r2SCAN meta-GGA gives 119Sn Mössbauer spectroscopy of Sn2Ga2Mg (space group P4/mbm, No. 127) an isomer shift against CaSnO3 or SnO2 (Sn) of 2.70 mm/s, a quadrupole splitting (Sn) of 0.28 mm/s, a field gradient Vzz (Sn) of -3.24 ×10²¹ V/m² and a field gradient's asymmetry (Sn) of 0.38. r2SCAN meta-GGA gives the 119Sn Mössbauer spectrum of Ba6RhSn2 (space group P21/c) an isomer shift against CaSnO3 or SnO2 (Sn) of 2.00 mm/s, a quadrupole splitting (Sn) of -0.39 mm/s, a field gradient Vzz (Sn) of 4.41 ×10²¹ V/m² and a field gradient's asymmetry (Sn) of 0.69. r2SCAN meta-GGA gives 119Sn Mössbauer spectroscopy of SnMoTi2 (space group Cmcm, No. 63) an isomer shift against CaSnO3 or SnO2 (Sn) of 1.51 mm/s, a quadrupole splitting (Sn) of 0.16 mm/s, a field gradient Vzz (Sn) of -1.78 ×10²¹ V/m² and a field gradient's asymmetry (Sn) of 0.64. r2SCAN meta-GGA predicts that 119Sn Mössbauer spectroscopy of Sn2PdFeNb2 (space group I-42d, No. 122) has an isomer shift against CaSnO3 or SnO2 (Sn) of 1.47 mm/s, a quadrupole splitting (Sn) of -0.15 mm/s, a field gradient Vzz (Sn) of 1.62 ×10²¹ V/m² and a field gradient's asymmetry (Sn) of 0.95. r²SCAN+rVV10 gives 119Sn Mössbauer spectroscopy of SnSr3S4 (space group Pmmm, No. 47) an isomer shift against CaSnO3 or SnO2 (Sn) of 4.01 mm/s, a quadrupole splitting (Sn) of 0.19 mm/s, a field gradient Vzz (Sn) of -2.29 ×10²¹ V/m² and a field gradient's asymmetry (Sn) of 0.13. r2SCAN meta-GGA predicts that the 119Sn Mössbauer spectrum of La3Ir8Sn (space group R3m) has an isomer shift against CaSnO3 or SnO2 (Sn) of 2.52 mm/s, a quadrupole splitting (Sn) of 0.49 mm/s, a field gradient Vzz (Sn) of -5.86 ×10²¹ V/m² and a field gradient's asymmetry (Sn) of 0.00. r2SCAN meta-GGA predicts that the 119Sn Mössbauer spectrum of Mg2In6Sn (space group P-1) has an isomer shift against CaSnO3 or SnO2 (Sn) of 2.58 mm/s, a quadrupole splitting (Sn) of 1.09 mm/s, a field gradient Vzz (Sn) of -12.7 ×10²¹ V/m² and a field gradient's asymmetry (Sn) of 0.47. r2SCAN meta-GGA gives 119Sn Mössbauer spectroscopy of SnPt2Pu2 (space group P4/mbm, No. 127) an isomer shift against CaSnO3 or SnO2 (Sn) of 1.99 mm/s and a field gradient's asymmetry (Sn) of 0.00.